Simulation summary

AlRh4Nb (F-43m, #216), with the lattice vectors of NbCo4Al
functional: LDA
near-Fermi-level density of states (DOS, window half-width ≈ 0.2 eV): 0.661 states/eV per atom

Ga2In2P3As (Pm, #6)
functional: WC
theoretical band gap Eg: 0.2 eV

Er2CF2 (P-3m1, #164)
functional: PBEsol
formation energy from the elements: -2.3 eV per atom

CuAlBaS3 (Cmcm, #63)
functional: MACE-MPA-0 (machine-learned potential)
cell volume per atom: 21 Å^3/atom

ZnCa2NSb (P21/m, #11), biaxial ε∥ = -0.5%, (100) plane
functional: SCAN0
theoretical minimum direct energy gap: 2.202 eV

Fe3Ta (Pm-3m, #221)
functional: PBEsol
formation energy from the elements: -0.1 eV per atom

CoIrPt4 (Cmmm)
functional: AM05
near-Fermi-level density of states (DOS, window half-width ≈ 0.2 eV): 1.176 states/eV per atom
spin polarization around the Fermi energy: -18.76 %
maximum spin magnetic moment on a single atom: 1.887 μ_B

Fe3Si2 (R-3m, #166)
functional: AM05+SOC
theoretical band gap Eg: 0.0 eV

MgAsP (Pna21, #33)
functional: mBEEF
harmonic average of the effective mass of holes over crystal directions: 0.953 mₑ

RuO4 (C2/c, #15), biaxial ε∥ = +2%, (001) plane
functional: TASK
theoretical minimum direct energy gap: 2.987 eV

Sc8Si4TeSe3 (R-3m, #166)
functional: PBEsol
stiffness matrix element C44: 65.94 GPa
VRH Poisson's ratio: 0.276
vL (polycrystal): 5.656 km s⁻¹
polycrystalline shear wave velocity: 3.145 km s⁻¹
θD from the mean sound velocity: 381.7 K

Hf2Ge (I4/mcm), -1.6% biaxial strain in the (110) plane
functional: r2SCAN+SOC
near-Fermi-level density of states (DOS, window half-width ≈ 0.2 eV): 0.369 states/eV per atom
mean in-plane stress σ∥ (positive = tensile): -4.928 GPa